Simulation summary

compound & space group & case & functional & remark & formation enthalpy [eV per atom] & measured \\
\hline
Nb3Rh & Fm-3m, No. 225 & - & rSCAN & - & -0.24 & - \\
Li2Mg2AsP & P-4m2 & 2 + 2 superlattice & PET-OMAD-S (machine-learned potential) & - & -0.75 & - \\
SrLaNi4 & F-43m & - & DFT-PBEsol & - & -0.16 & - \\
LiScSe2 & P-3m1, No. 164 & - & DFT (LDA) & doubtful: it includes the strain energy of another functional's geometry & -1.63 & - \\
MgOBr & C2/m, No. 12 & - & DFT (LDA) & - & -1.85 & - \\
W2IrNi & Pmm2, No. 25 & - & optB88-vdW & - & -0.13 & - \\
Ga4AlAs2Sb3 & Cm, No. 8 & - & DFT (LDA) & - & -0.22 & - \\
LaAgZnGa2 & I-4m2, No. 119 & - & PET-OMat-S (machine-learned potential) & - & -0.48 & - \\
zirconium monocarbide & P6/mmm, No. 191 & - & DFT-HSE06 & - & -0.16 & ZrC (Fm-3m): formation enthalpy -48.5 kcal/mol (298 K) \\
Ti2PtAl3 & Cmmm, No. 65 & - & r2SCAN+SOC & - & -0.72 & - \\
In3AlAs2SbP & Cm, No. 8 & - & DFT-HSE06 & - & -0.34 & - \\
Cu2HfSe3 & C2/m, No. 12 & - & DFT-r2SCAN & - & -0.86 & - \\